Simulation summary

According to LAK on r2SCAN geometries, an O atom (bonded to 1 In and 2 Ga; to 2 In and 2 Ga without the defect; 2.63 Å from the defect) at an O vacancy (charge +2; the missing O was bonded to 3 In; nearest metals In at 2.3 Å, In at 2.6 Å, In at 2.7 Å, Ga at 2.8 Å and Ga at 3.1 Å) in amorphous InGaZnO4 (cooled at 3 K/ps) (remark: such values missed their lab check; a learned potential made the glass) has a C_Q(¹⁷O) of 3.72 MHz.